1. Pnma Pd3B(001) on Cmcm Sr2Ta2O7(010): r2SCAN+rVV10 with HSE06 band edges (remark: this method failed a lab check: a barrier's change between two metals on one substrate) electron Schottky barrier 0.274 eV, hole Schottky barrier 4.08 eV
2. I41/amd YSi2(001) on I41/a BaAu2O4(110): r2SCAN+rVV10 with HSE06 band edges (remark: this method failed a lab check: a barrier's change between two metals on one substrate) electron Schottky barrier 0.744 eV, hole Schottky barrier 2.26 eV
3. Ag(001) on LaAlO3(10−10) (rhombohedral perovskite structure): r2SCAN+rVV10 with HSE06 band edges electron Schottky barrier 1.64 eV
4. film of Cu(100) (Fm-3m) on Ca2Sn(100) (Pnma), fit 4: r2SCAN+rVV10 with HSE06 band edges (remark: this method failed a lab check: a barrier's change between two metals on one substrate) electron Schottky barrier 0.103 eV, hole Schottky barrier 0.276 eV
5. film of TaO2(100) (P4_2/mnm) on InGaZnO4(11-20) (R3m): r2SCAN+rVV10 with HSE06 band edges (remark: this method failed a lab check: a barrier's change between two metals on one substrate) electron Schottky barrier -0.352 eV, hole Schottky barrier 3.34 eV
6. WSi2–Si(001) interface, with segregated Sn: r2SCAN with HSE06 band edges (remark: this method failed a lab check: a barrier's change on adding atoms) electron Schottky barrier 0.591 eV, hole Schottky barrier 0.528 eV
7. film of TiSi2(010) (Cmcm) on Ca3SnO(100) (Pm-3m): r2SCAN+rVV10 with HSE06 band edges (remark: this method failed a lab check: a barrier's change between two metals on one substrate) electron Schottky barrier 0.897 eV, hole Schottky barrier -0.656 eV
8. film of TaN(100) (Fm-3m) on HfO2(101) (P4_2/nmc), fit 2: r2SCAN+rVV10 with HSE06 band edges (remark: this method failed a lab check: a barrier's change between two metals on one substrate) electron Schottky barrier 1.36 eV, hole Schottky barrier 4.94 eV
9. film of PtAl(100) (P2_13) on ZrO2(100) (P4_2/nmc), fit 2: r2SCAN+rVV10 with HSE06 band edges (remark: this method failed a lab check: a barrier's change between two metals on one substrate) electron Schottky barrier 1.74 eV, hole Schottky barrier 3.95 eV
10. film of Ta2Se(001) (P4/nmm) on Ag2O(100) (Pn-3m): r2SCAN+rVV10 with HSE06 band edges (remark: this method failed a lab check: a barrier's change between two metals on one substrate) electron Schottky barrier 0.165 eV, hole Schottky barrier 0.866 eV
11. film of Pt5Se4(001) (P2_1/c) on Ca3PN(110) (Pm-3m): r2SCAN+rVV10 with HSE06 band edges (remark: this method failed a lab check: a barrier's change between two metals on one substrate) electron Schottky barrier 1.56 eV, hole Schottky barrier 0.0633 eV
12. Pm-3n Mo3Ga(100) on P4/nmm Ba2OTe(001): r2SCAN+rVV10 with HSE06 band edges (remark: this method failed a lab check: a barrier's change between two metals on one substrate) electron Schottky barrier 0.282 eV, hole Schottky barrier 2.13 eV
13. Cu(001) on Y2SiO5(001) (X2 oxyorthosilicate structure): r2SCAN+rVV10 with HSE06 band edges electron Schottky barrier 3.42 eV
14. film of CrSb(0001) (P6_3/mmc) on InSe(0001) (R3m): r2SCAN+rVV10 with HSE06 band edges (remark: this method failed a lab check: a barrier's change between two metals on one substrate) electron Schottky barrier 0.820 eV, hole Schottky barrier 0.304 eV
15. film of Ta4N5(001) (I4/m) on Xe(100) (Fm-3m): r2SCAN+rVV10 with HSE06 band edges (remark: this method failed a lab check: a barrier's change between two metals on one substrate) electron Schottky barrier 1.29 eV, hole Schottky barrier 5.68 eV
16. NiSi2(111)–monolayer antimonene interface: r2SCAN+rVV10 with HSE06 band edges (remark: the sheet didn't stay whole; this method failed a lab check: a barrier's change between two contacts, against spectra) electron Schottky barrier 1.02 eV, hole Schottky barrier 0.451 eV
17. monolayer HfS2 on Pt(111): r2SCAN+rVV10 with HSE06 band edges (remark: the sheet didn't stay whole; this method failed a lab check: a barrier's change between two contacts, against spectra) electron Schottky barrier 0.911 eV, hole Schottky barrier 1.14 eV
18. film of Ti(0001) (P6_3/mmc) on SrO2(001) (I4/mmm): r2SCAN+rVV10 with HSE06 band edges (remark: this method failed a lab check: a barrier's change between two metals on one substrate) electron Schottky barrier 1.58 eV, hole Schottky barrier 3.13 eV
19. Pd(111) on SnO2(101) (rutile structure): r2SCAN+rVV10 with HSE06 band edges electron Schottky barrier 0.322 eV
20. film of Nb2Se3(10-1) (P2_1/m) on HfO2(001) (Pbca): r2SCAN+rVV10 with HSE06 band edges (remark: this method failed a lab check: a barrier's change between two metals on one substrate) electron Schottky barrier 1.81 eV, hole Schottky barrier 4.20 eV
21. FeGe on Ge(111): r2SCAN with HSE06 band edges electron Schottky barrier 0.546 eV, hole Schottky barrier 0.106 eV
22. W(110) on LaAlO3(11−20) (rhombohedral perovskite structure): r2SCAN+rVV10 with HSE06 band edges electron Schottky barrier 1.46 eV
23. film of Ti2AlC(0001) (P6_3/mmc) on MgBr2(0001) (P-3m1): r2SCAN+rVV10 with HSE06 band edges (remark: this method failed a lab check: a barrier's change between two metals on one substrate) electron Schottky barrier 1.46 eV, hole Schottky barrier 4.00 eV
24. film of Au(100) (Fm-3m) on GaN(100) (F-43m): r2SCAN+rVV10 with HSE06 band edges (remark: this method failed a lab check: a barrier's change between two metals on one substrate) electron Schottky barrier 1.02 eV, hole Schottky barrier 1.99 eV; vs measured: Au on GaN: Schottky barrier for electrons = 0.9 eV (chemically cleaned, air-exposed surface, SXPS), Schottky barrier for holes = 2.38 eV (p-type)
25. film of Nb3Al2C(100) (P4_132) on In2O3(100) (Ia-3): r2SCAN+rVV10 with HSE06 band edges (remark: this method failed a lab check: a barrier's change between two metals on one substrate) electron Schottky barrier -0.498 eV, hole Schottky barrier 3.10 eV
26. Ag(001) on SiO2(0001) (quartz structure): r2SCAN+rVV10 with HSE06 band edges electron Schottky barrier 1.83 eV; vs measured: Ag on SiO2 (amorphous): Schottky barrier for electrons = 4.2 eV (film, metal Fermi level to SiO2 conduction band edge, MOS structure)
27. P63/mmc Re(10-10) on Cmcm DyCl3(010): r2SCAN+rVV10 with HSE06 band edges (remark: this method failed a lab check: a barrier's change between two metals on one substrate; 4f levels left out) electron Schottky barrier 0.468 eV, hole Schottky barrier 4.32 eV
28. Rh(110)–monolayer WSe2 interface: r2SCAN+rVV10 with HSE06 band edges (remark: this method failed a lab check: a barrier's change between two contacts, against spectra) electron Schottky barrier 0.913 eV, hole Schottky barrier 0.836 eV
29. Fd-3m YRh2(110) on Fm-3m GeTe(110): r2SCAN+rVV10 with HSE06 band edges (remark: this method failed a lab check: a barrier's change between two metals on one substrate) electron Schottky barrier 0.355 eV, hole Schottky barrier -0.0737 eV
30. Fm-3m Au(100) on Pbcn AlTaO4(010): r2SCAN+rVV10 with HSE06 band edges (remark: this method failed a lab check: a barrier's change between two metals on one substrate) electron Schottky barrier 2.09 eV, hole Schottky barrier 2.89 eV
31. film of Pd(111) on CdF2(111) (fluorite structure): r2SCAN+rVV10 with HSE06 band edges electron Schottky barrier 1.11 eV
32. film of Ni2Si(100) (Pnma) on HfZrO4(001) (P2_1) [ferroelectric hafnia (100)]: r2SCAN+rVV10 with HSE06 band edges (remark: this method failed a lab check: a barrier's change between two metals on one substrate) electron Schottky barrier 1.90 eV, hole Schottky barrier 3.82 eV